Computed values

Cu2Au3 (#164), +1.2% uniaxial strain along [11-20] | r²SCAN | density of states within about 0.2 eV of the Fermi level: 0.304 states/eV per atom | uniaxial stress, positive in tension: -0.414 GPa
AgMo (#166) | PBEsol | density of states within about 0.2 eV of the Fermi level: 0.738 states/eV per atom | mean Fermi velocity: 5.979 10⁵ m/s | energy relative to the Pmma structure: 12.89 meV/atom
TiY3O (#221) | PBEsol | density of states within about 0.2 eV of the Fermi level: 1.306 states/eV per atom | spin polarisation near the Fermi level: 5.25 % | shear modulus (Hill average): 41.94 GPa | Young's modulus (Hill average): 106.0 GPa | elastic constant C11: 110.4 GPa | elastic constant C12: 57.09 GPa
Zr3S2Se2Te2 (#164) | LDA | density of states within about 0.2 eV of the Fermi level: 0.231 states/eV per atom
TiMn2 (Fd-3m), spins parallel | LDA | density of states within about 0.2 eV of the Fermi level: 1.628 states/eV per atom | largest spin moment on one atom: 0.009 μB
Ag5Nb (#123) | WC | density of states within about 0.2 eV of the Fermi level: 0.574 states/eV per atom
Ta4Ge3P (#166) | r²SCAN | density of states within about 0.2 eV of the Fermi level: 0.347 states/eV per atom
Pt5Pd (#12), at 2.5 GPa | SG4 | density of states within about 0.2 eV of the Fermi level: 1.733 states/eV per atom
Ga3Zn4AgY2 (#115) | LDA | density of states within about 0.2 eV of the Fermi level: 0.343 states/eV per atom
MoN (#194) | LDA | density of states within about 0.2 eV of the Fermi level: 0.394 states/eV per atom
InPt5Ge (#123), +1.5% biaxial strain in the (001) plane | r²SCAN | density of states within about 0.2 eV of the Fermi level: 0.496 states/eV per atom | energy relative to the unstrained cell: 6.182 meV/atom | mean in-plane stress, positive in tension: 3.825 GPa
Zr3Hf2N4 (#164) | WC (remark: doubtful) | density of states within about 0.2 eV of the Fermi level: 0.446 states/eV per atom
Ti2HfInN4 (#10) | optPBE-vdW | density of states within about 0.2 eV of the Fermi level: 0.496 states/eV per atom
A15 V3Pt (Pm-3n), -3% uniaxial strain along [111], other dimensions held | MS1 | density of states within about 0.2 eV of the Fermi level: 1.263 states/eV per atom
Ga2Sr (#191) | LAK | density of states within about 0.2 eV of the Fermi level: 0.414 states/eV per atom | mean Fermi velocity: 5.749 10⁵ m/s
ScYCTe (#186), on the lattice of YScCSe | OFR2 | density of states within about 0.2 eV of the Fermi level: 0.155 states/eV per atom
Co4Ni (Immm), -1.6% biaxial strain in the (100) plane | r²SCAN | density of states within about 0.2 eV of the Fermi level: 0.882 states/eV per atom | spin polarisation near the Fermi level: -69.80 % | largest spin moment on one atom: 1.897 μB
PdCaSb (#194), on the lattice of SrPdSb | HSE06 | density of states within about 0.2 eV of the Fermi level: 0.491 states/eV per atom
Al4SbSe3 (I4/mmm) | r²SCAN | density of states within about 0.2 eV of the Fermi level: 0.345 states/eV per atom
RePd5 (Cmmm), +2.4% biaxial strain in the (001) plane | optB88-vdW | density of states within about 0.2 eV of the Fermi level: 0.950 states/eV per atom
Ca4NiCu3 (Pmm2) | r2SCAN-L | density of states within about 0.2 eV of the Fermi level: 0.447 states/eV per atom
CeMnCuGe2 (I-4m2) | TM | density of states within about 0.2 eV of the Fermi level: 1.709 states/eV per atom | spin polarisation near the Fermi level: 47.72 % | largest spin moment on one atom: 3.196 μB
Cu4Sc3 (#139), -0.8% biaxial strain in the (001) plane | GAM | density of states within about 0.2 eV of the Fermi level: 0.832 states/eV per atom | spin polarisation near the Fermi level: 13.75 % | largest spin moment on one atom: 0.131 μB
Ni3Pt2Mo3Mn2 (#123), -1% biaxial strain in the (110) plane | PBEsol | density of states within about 0.2 eV of the Fermi level: 0.886 states/eV per atom | spin polarisation near the Fermi level: -6.72 % | energy relative to the unstrained cell: 2.470 meV/atom | mean in-plane stress, positive in tension: -3.091 GPa
CuNi2Se6 (#12), +1% uniaxial strain along [010] | r²SCAN (remark: doubtful: it relaxed to a cell whose proportions differ from the given one's by over 8%) | density of states within about 0.2 eV of the Fermi level: 0.434 states/eV per atom | energy relative to the unstrained cell: 0.693 meV/atom | uniaxial stress, positive in tension: 1.145 GPa
Pt6TiHg (#123) | r²SCAN | density of states within about 0.2 eV of the Fermi level: 0.725 states/eV per atom
Al2Pt4La (#139) | LDA | density of states within about 0.2 eV of the Fermi level: 0.398 states/eV per atom
CrMo6V (#65) | optB88-vdW | density of states within about 0.2 eV of the Fermi level: 0.657 states/eV per atom
Al3Pt2Co3 (#166) | PBEsol | density of states within about 0.2 eV of the Fermi level: 0.902 states/eV per atom | spin polarisation near the Fermi level: -56.73 % | largest spin moment on one atom: 1.601 μB
AlIr2Mn2Ti2Ge (#115) | HSE06 | density of states within about 0.2 eV of the Fermi level: 0.250 states/eV per atom | spin polarisation near the Fermi level: -99.06 % | largest spin moment on one atom: 0.803 μB
Tl6Pd (#123), on the lattice of PdIn6 | WC | density of states within about 0.2 eV of the Fermi level: 0.513 states/eV per atom
AlCu5NiRu (#25), at 4 GPa | LDA | density of states within about 0.2 eV of the Fermi level: 0.750 states/eV per atom